First-principles data

compound	case	theory	remark	result
an N vacancy near the interface of Al2SiO5 on GaN(0001)	0.8 Å into the GaN from interface 2, the N face, (000-1), of GaN against Al2SiO5, at a site bonded to 3 Ga + 1 Si	HISS	one site in one model; one charge is only metastable; includes a wider rearrangement of the stack; the same calculation in HSE06 missed its lab check	transition level above valence band of GaN (0/-1) 4.12 eV
O vacancy with added H near the interface of SiO2 on the polar faces of GaN	interface 1, GaN (0001) (Ga face)/amorphous SiO2, d = 1.2 Å into the SiO2	r2SCAN	one site in one model; one charge is only metastable; includes a wider rearrangement of the stack; the same calculation in HSE06 missed its lab check	transition level above valence band of GaN (+1/0) 2.39 eV
O on N's site with added H near the interface of Si3N4 on the polar faces of GaN	6.0 Å from the Si3N4/N-face GaN(000-1) interface (interface 2), on the GaN side	r2SCAN	one site in one model; one charge is only metastable; the same calculation in HSE06 missed its lab check	transition level above valence band of GaN (+2/+1) 3.29 eV
V_Ga near the interface of pseudomorphic Al0.5Ga0.5N on GaN(0001)	3.5 Å from interface 2 into the Al0.5Ga0.5N facing the N-polar (000-1) face of GaN, bonded to 4 N	TASK	one site in one model; the same calculation in HSE06 missed its lab check	transition level above valence band of GaN (0/-1) 0.67 eV; transition level above valence band of GaN (-1/-2) 1.14 eV; transition level above valence band of GaN (-2/-3) 1.49 eV
Al vacancy near the interface of pseudomorphic Al0.25Ga0.75N on GaN(0001)	1.0 Å from interface 2 into the Al0.25Ga0.75N facing the N-polar (000-1) face of GaN, bonded to 4 N	HSE06	one site in one model; a metastable level; a broken-symmetry spin state; this method missed its lab check	transition level above valence band of GaN (+1/0) 0.69 eV; transition level below conduction band of GaN (+1/0) 2.52 eV; transition level above valence band of Al0.25Ga0.75N (+1/0) 0.91 eV; transition level below conduction band of Al0.25Ga0.75N (+1/0) 2.81 eV
V_N–2H complex near the Al2O3/GaN(0001) interface	4.1 Å from the Al2O3/Ga-face GaN(0001) interface (interface 1), on the GaN side	TASK	one site in one model; a metastable level in HSE06; the same calculation in HSE06 missed its lab check	transition level above valence band of GaN (+3/+2) 1.40 eV; transition level above valence band of GaN (+1/0) 3.00 eV; transition level above valence band of GaN (0/-1) 2.55 eV